{"formula": "4H-SiC", "case": "B dopant on a Si site next to an Al dopant on a Si site, 4H polytype, charge 0, Cs symmetry, local vibrational mode: the 3rd highest of 3, mostly of atoms other than the defect's B, in a phonon gap", "xc": "r²SCAN", "remark": "the structure may be metastable in r2SCAN", "kinetic energy fraction of the mode localized on a C neighbor at 1.61 Å from the defect B": 0.53, "modal KE fraction (nearby Si, higher value of 2)": 0.09, "kinetic energy fraction of the mode localized on a C neighbor at 1.68 Å from the defect B": 0.07, "normalised kinetic energy distribution (KED) weight of the Si atom contributing less to the mode out of 2 nearby": 0.07, "kinetic energy fraction of the mode localized on a C neighbor at 1.66 Å from the defect B": 0.05}
{"formula": "monoclinic HfO2", "sg": "P21/c", "case": "Hg on Hf's site, net spin 0 μB at charge 0 and 1 μB at charge -1", "xc": "HISS", "remark": "a lower electronic state was found; the carrier changes its orbital on the way; one vibration describes it poorly; the host also self-traps holes; such barriers missed their lab check, and real ones can be far lower", "classical h⁺ capture barrier (CCD curve crossing, q_initial = -1) [eV]": 0.11, "activation barrier for capture of a hole at charge -1, Marcus model [eV]": 0.16}
{"formula": "the reaction CH2CHO* + O* → CHCHO* + OH* on W(110)", "xc": "harmonic transition-state theory on rev-vdW-DF2", "remark": "this method missed its lab check on barriers", "log10 of the site-normalized forward rate constant in s⁻¹ at unit coverages, 200 °C": -0.4, "log10 of the site-normalized forward rate constant in s⁻¹ at unit coverages, 300 °C": 1.9, "log10 of the site-normalized forward rate constant in s⁻¹ at unit coverages, 400 °C": 3.6, "300 °C reverse rate constant per site at unit coverages, log10(k/s⁻¹)": 8.1}
{"formula": "the fcc Cu(111) / CsCl-type IrAl(110) junction", "case": "listed from the bottom up, matched at 12:5 surface cells, strained by up to 1.7%, each crystal's close-packed rows turned from the last one's by 5°", "xc": "LAK + Landauer transport", "remark": "the same calculation in r2SCAN missed its lab check on sharp joins of pure metals; an idealized interface", "specific resistance [fΩ m²]": 6.27, "average reflection probability R for electrons incident from the lower Cu side [%]": 89.5, "mean reflection probability, electrons incident from upper IrAl [%]": 58.4, "Landauer conductance per unit area [×10¹⁵ S/m²]": 0.1178}
{"formula": "amorphous In-Ga mixed oxide with a molar In-to-Ga ratio of 1:5", "case": "O atom (bonded to 3 Ga; 3.52 Å from the defect) at an O vacancy holding two H (charge +2; as one H on metal and a hydroxyl; the missing O was bonded to 3 Ga; nearest metals Ga at 2.0 Å, Ga at 2.2 Å, Ga at 2.6 Å, Ga at 3.2 Å and Ga at 3.4 Å)", "xc": "r²SCAN", "remark": "not checked against measurements; a learned potential made the glass; without the cell's charged background, about 0.2 eV higher per unit of positive charge; with the core hole its sign may differ", "O 1s BE shift (initial state only) vs. mean O BE of the defect-free film [eV]": 0.34, "O 1s binding energy shift in the initial-state approximation, relative to the same atom without the defect [eV]": 0.42}
{"formula": "native oxide of tungsten, modeled as amorphous WO3 with 4.1 OH per nm²", "case": "reaction O-H* + MoO2Cl2 → O-MoO2Cl* + HCl at a full inhibitor layer of (dimethylamino)trimethylsilane (bound by SiMe3(NMe2) + H* → SiC3H9* + C2H7N; 2.7 per nm²), less one molecule per cell,, in-plane cell area 1.46 nm², pressure of the gas 10 Pa", "xc": "transition-state theory on r2SCAN+rVV10", "remark": "not checked against measurements; one patch of a glass that a learned potential made; with estimated vibrations", "E_a(from adsorbed state, 400 °C) in the Arrhenius rate law [eV]": 1.34, "log10 of the pre-exponential factor for the reaction from the adsorbed state in s⁻¹ at 400 °C": 13.2, "log10 of the first-order rate constant for reaction of the adsorbed species, in s⁻¹, at 400 °C": 3.2, "log k_b (base 10, backward reaction, s⁻¹) at 400 °C": 10.4, "log10 of the probability of reaction per gas-surface collision at 400 °C": -9.3}
{"formula": "single W_Si defect 6.1 Å beneath the Si-terminated CoSi2(111) surface", "xc": "rev-vdW-DF2", "W height above the topmost atoms of the clean surface [angstrom]": -6.06, "off-centre displacement of the tungsten atom [angstrom]": 0.03, "minimum W–Co interatomic distance [angstrom]": 2.33, "minimum W–Si interatomic distance [angstrom]": 2.69, "W Bader charge [e]": 0.73, "largest host-lattice atomic displacement u_max [angstrom]": 0.13}
{"formula": "dissociative electron capture by gaseous IrOCl4 to give IrOCl3 + Cl⁻", "xc": "r2SCAN-D4//ωB97X-D3(BJ)", "remark": "not checked against measurements", "thermochemical reaction threshold ΔE(0 K) [eV]": -1.81}
{"formula": "Zn and Hf co-doped wurtzite AlN (12.5% and 12.5% of cation sites, respectively)", "case": "stress-free, Al36Zn6Hf6N48 SQS supercell, one configuration", "xc": "HSE06", "remark": "this method missed its lab check", "computed E_gap (counting any defect levels) [eV]": 3.15}
{"formula": "molybdenum silicide Mo5Si3", "sg": "I4/mcm", "case": "(100)-oriented surface, outer planes as cut: Mo2Si2/Mo2/Si2/Mo2 at depths of 0.0/0.7/1.6/2.2 Å, axes: 9.7 × 9.7 × 4.9 Å", "xc": "optB88-vdW//rev-vdW-DF2", "remark": "not checked against measurements", "surface energy (at mid-range chemical potentials) [J m-2]": 2.96}
{"formula": "C at the coincidence interface of Ir(111) with bcc Ta(110)", "case": "one solute atom per 0.77 nm², matched at 6:5 surface cells, rotated by 19.5°, Ta strained by 0.8% and -1.3%", "xc": "r²SCAN", "remark": "this method missed its lab check; an idealized interface, with no sites tried inside the Ta; the conductor would break within itself first", "Rice-Wang change in work of separation per solute atom, solute on the Ir fracture surface (negative if embrittling) [eV]": 0.30, "change in ideal work of separation per area, solute remaining on the Ir surface [J m-2]": 0.06}
{"formula": "amorphous multicomponent oxide with In, Ga and Zn cations in a mole ratio of 2:2:1", "case": "Ga atom (bonded to 4 O at 1.83 to 1.86 Å) (the 3rd highest in coupling of 3 such), quenched, defect-free, sample ID 8", "xc": "r²SCAN", "remark": "such values missed their lab check; a learned potential made the glass", "NQCC C_Q for Ga-71 [MHz]": -9.7, "asymmetry parameter η of the electric field gradient tensor": 0.46}
{"formula": "Si(110):H with one H on every top-layer Si atom, plus 9.6 adsorbed H per nm²", "case": "in-plane supercell area: 1.25 nm2", "xc": "r2SCAN+rVV10", "remark": "a rebuilt layer, which a real surface needn't reach; this method missed its lab check on level shifts", "valence band maximum of the slab's upper half relative to vacuum [eV]": -5.50, "E_LUMO − E_vac for the upper half of the slab [eV]": -3.58}
{"formula": "rutile cell of 8 TiO2 formula units with 1 Ti replaced with In and 1 Li inserted interstitially", "case": "most stable configuration found, cell and ions fully relaxed, P1 symmetry, ideal rutile axes (a ≤ b)", "xc": "r2SCAN+rVV10", "remark": "not checked against measurements; functionals disagree on how polar it is; undoped rutile TiO2 comes out much too soft; includes local shifts around the defects", "mean polar displacement Δ_Ti along a [angstrom]": 0.019, "mean polar displacement Δ_Ti along b [angstrom]": 0.034, "average polar shift of Ti in the c direction [angstrom]": 0.013}
{"formula": "gas-phase ion-pair formation e⁻ + SiMe2Cl2 → SiMeCl2⁺ + CH3⁻ + e⁻", "xc": "B2GP-PLYP-D3(BJ)//ωB97X-D3(BJ)", "remark": "not checked against measurements", "thermochemical reaction threshold ΔE(0 K) [eV]": 11.17}
{"formula": "reaction Ru(dmbd)(CO)2* → Ru(CO)2* + dmbd* on Al-terminated RuAl(100)", "case": "dmbd: 2,3-dimethylbutadiene", "xc": "optB88-vdW//rev-vdW-DF2", "remark": "the same calculation in rev-vdW-DF2 missed its lab check; the saddle is mainly another motion than the bond's breaking", "activation energy from the adsorbed reactant [eV]": 0.70}